DFT results

Task: estimate the r2SCAN meta-GGA result for K3NiH5 (space group P4/mbm).
Answer: nearest-neighbour bond length d(Ni–H) 1.52 Å and nearest-neighbour bond length d(K–H) 2.65 Å

Task: estimate the r2SCAN+rVV10 result for 1T-TiSe2 (space group P-3m1, No. 164).
Answer: mean Bader basin volume V_Bader of Ti 9.5 Å^3 and mean Bader basin volume V_Bader of Se 28.3 Å^3

Q: What does HSE06 hybrid DFT give for Ca4PuTe5 (space group I4/mmm, No. 139)?
A: The calculated spin-resolved band gap (one channel) is 2.23 eV.

Task: estimate the r2SCAN+rVV10 result for SrZn3Sb3 (space group R-3).
Answer: Sr 4d PDOS at EF (states/eV/Sr atom) 0.12, Zn 3d PDOS at EF (states/eV/Zn atom) 0.019, Sb 5s PDOS at EF (states/eV/Sb atom) 0.009 and Sb 5p PDOS at EF (states/eV/Sb atom) 0.61

Q: What does r2SCAN meta-GGA give for La5Au2Bi (space group I4/mcm)?
A: The Vzz at the Bi nucleus is -10.8 ×10²¹ V/m², the asymmetry parameter of the electric field gradient at Bi is 0.00, the abs(CQ) for Bi is 110 MHz and the max. NQR freq. (Bi) is 18.3 MHz.

Q: What does r2SCAN meta-GGA give for FePd4Au3 (space group P4/mmm, No. 123)?
A: The real part of the relative permittivity at 633 nm is -12 and the imaginary permittivity ε″ at 633 nm is 22.

Q: What does r2SCAN meta-GGA give for HfTi3Rh2 (space group P4mm)?
A: The ⟨ε2^inter⟩ (800–2500 nm) is 45.

Task: estimate the r2SCAN+U shifted to the HSE06 gap result for K2CoSi3O8 (space group P1, No. 1).
Answer: refractive index n (λ → ∞) 1.58, ε∞ 2.49, refractive index n (λ = 589 nm) 1.59, Δn (long-wavelength limit) 0.010, 589 nm birefringence 0.010 and Abbe no. 58

Task: estimate the r2SCAN meta-GGA result for NbMn3B2 (space group P6/mmm).
Answer: saturation magnetization 1.00 T and DOS spin polarization at EF -16 %

Q: What does r2SCAN+rVV10 give for Sn2Ge4Te7 (space group R-3m)?
A: The reflectivity at 450 nm is 62 %, the reflectivity at 550 nm is 67 %, the reflectivity at 633 nm is 64 % and the reflectivity at 650 nm is 63 %.

Task: estimate the r2SCAN meta-GGA result for La3NiAu (space group C2/m, No. 12).
Answer: interstitial electron count per f.u. 0.03

Task: estimate the HSE06 hybrid DFT result for Ba3La2UN6 (space group C2/m).
Answer: calculated smallest direct band-gap energy Eg,dir 1.13 eV, bandgap calculated with spin–orbit coupling (SOC) 1.00 eV and calculated direct gap Eg,dir with spin-orbit coupling included 1.00 eV